Task: estimate the r²SCAN result for the (110) surface of WMo9 (P4/mmm) (6.6 Å film).
Answer: E_vac − EF 4.8 eV